Computed values

Within RPBE ΔSCF on r²SCAN+rVV10 geometries, a surface Co atom (bonded to 9 Co, and to 2 C and Ru of the adsorbate; 0.1 Å above the adsorbate-free surface's top heavy atom) beside intact adsorbed (benzene)(1,3-cyclohexadiene)ruthenium on bare Co(0001) (coverage 1.19 per nm²) (remark: its lab check passed, but had no case like this; partly dissociated, with a bond stretched by over 18%; about the mean of a spin-split line) is found to have a Co 2p3/2 BE shift from the substrate signal of 0.09 eV. Within RPBE ΔSCF on r²SCAN+rVV10 geometries, a surface Co atom (bonded to 7 Si, and to Cl of the adsorbate; 0.5 Å below the adsorbate-free surface's top heavy atom; one of 2 alike) beside intact adsorbed MoCl5 on uncovered (111) face of CoSi2 with a terminal silicon–cobalt–silicon trilayer (coverage 0.91 per nm²) (remark: its lab check passed, but had no case like this; at best metastable, as a reacted form is lower) is found to have a Co 2p3/2 BE shift from the substrate signal of -0.28 eV. A Co atom (bonded to 7 C, and to Ge of the surface) of intact adsorbed CoCp(CO)2 on bare Ge(100), with buckled dimers (p(2×2)) (coverage 0.78 per nm²) was studied in HSE06 ΔSCF on r²SCAN+rVV10 geometries (remark: not checked against measurements; less sure, as electrons probably drifted into a level that the hole pulls down; less sure for a transition metal in a compound), where its Co 2p3/2 XPS binding-energy shift relative to the Co with 7 C neighbours in gas-phase CoCp(CO)2 equals -0.35 eV.